{"compound": "AlOCl (aluminum oxychloride)", "space_group": "Pmmn, #59", "method": "r2SCAN+rVV10", "magnetic moment [μB per atom]": 0.00}
{"compound": "LiB32P32", "space_group": "P-43m, #215", "method": "r2SCAN+rVV10", "magnetic moment [μB per atom]": 0.00}